formula & case & theory & remark & E_onset(with defect) − E_onset(without defect) for the same atom's O K-edge absorption [eV] & defect-induced shift of the same atom's O K-edge absorption centroid [eV] \\
\hline
low-density amorphous InGaZnO4 (4.75 g/cm³) & O atom (of a hydroxyl; neighbours Ga at 1.92 Å (which has 4 O), In at 2.15 Å (5 O); H at 0.973 Å; 0.97 Å from the defect) at interstitial H (charge +1; as a hydroxyl; nearest metals Ga at 2.6 Å, In at 2.8 Å, Ga at 2.9 Å, Zn at 3.0 Å and Zn at 3.4 Å) & r2SCAN with half a core hole & such values missed their lab check; a learned potential made the glass & 2.57 & 1.28 \\